Formula, Symmetry, Case, Theory, Outward displacement from the bulk position normal to the vicinal surface [Å], Average bond length change relative to bulk [%], Centroid of the occupied d-projected DOS with respect to EF [eV]
W, Im-3m, "[0-11] step (for a miscut toward (100)) on the (211) surface, unreconstructed, one layer high, from the vicinal (833) surface with terraces 10.0 Å wide, for the W atom with 7 neighbours within 3.28 Å", PBEsol, -0.21, -3.5, -2.15